## trigonal Co9NbTa2(10-11) surface (P-3m1)
r2SCAN results
work function: 4.54 eV

## TaCo6Ni (P4/mmm), (113) surface
r2SCAN results
work function: 4.66 eV

## FeAl3 (P4/mmm), (110) surface
r2SCAN results
work function: 4.28 eV

## cementite-type CCo3(001) surface
r2SCAN results
work function: 4.79 eV

## trigonal Ti2V(01-11) surface (P-3m1)
r2SCAN+D4 results
work function: 4.13 eV

## monoclinic CuO20V8(10-1) surface (P2/m)
r2SCAN results
work function: 6.84 eV

## cubic NTc(110) surface (Pm-3m)
r2SCAN results
work function: 4.27 eV

## Ti3W5Ru2 (P4/mmm), (105) surface
r2SCAN results
work function: 4.69 eV

## orthorhombic B4MnNb2(114) surface (Immm)
r2SCAN results
work function: 3.90 eV

## rhombohedral Co4Fe3(3-2-12) surface (R-3)
r2SCAN results
work function: 4.90 eV

## L21 Co2CrGe(331) surface
r2SCAN+rVV10 results
work function: 4.31 eV

## Ti2CrMn (Fm-3m), (110) surface
r2SCAN results
work function: 4.40 eV

## Mn3Si (Pm-3n), (210) surface
r2SCAN results
work function: 4.30 eV

## cubic Bi4CoPd3Sc4(100) surface (P-43m)
r2SCAN+rVV10 results
work function: 3.94 eV

## tetragonal B3CoFe4(001) surface (I4/mcm), same facet, different termination
PBEsol results
work function: 5.14 eV

## Mn3Pd (Pm-3n), (110) surface
r2SCAN results
work function: 3.75 eV

## Sc3B4C (R-3m), (01-15) surface
r2SCAN results
work function: 3.11 eV

## monoclinic AlBe3Mn12Nb8(110) surface (P2/m)
r2SCAN results
work function: 4.31 eV

## NiPd2Zn (P4/mmm), (102) surface
r2SCAN results
work function: 4.54 eV

## W2B (I4/mcm), (112) surface
PBEsol results
work function: 4.33 eV

## monoclinic Cr6Ge6HfTi5(010) surface (P2_1/m)
r2SCAN results
work function: 4.05 eV

## trigonal C3Ta2W(01-13) surface (P-3m1)
r2SCAN results
work function: 3.79 eV

## rhombohedral KS2Ti(10-14) surface (R-3m)
r2SCAN results
work function: 3.12 eV

## orthorhombic CoZr3(021) surface (Cmcm), spin polarisation off
PBEsol results
work function: 3.24 eV